Calculated properties

Crystal & Space group & Case & Theory & Remark & Binding energy E$_{b}$ (positive values indicate an attractive interaction) [eV] \\
\hline
molybdenum & #229 & Al-Ti complex formed by replacing two Mo atoms with one Al and one Ti, 108-site supercell, pair separation 4.47 Å, lattice-site separation 4.46 Å, 2 common host neighbors & DFT-r2SCAN & this method missed its lab check on indium's pairs in Cu and Ag & -0.059 \\